crystal	symmetry	system	functional	remark	result
Ga3PdSc4	Pmm2, #25	neutral Pd vacancy, 32-atom host supercell	r2SCAN+SOC	-	electronic density of states near the Fermi level (within about 0.4 eV) 0.757 states/eV per atom
CoCl3	-	neutral Co vacancy in a sheet, Cl-rich environment, 32 atoms per supercell	DFT (LDA)	doubtful: it includes the strain energy of another functional's geometry	energy of formation 1.44 eV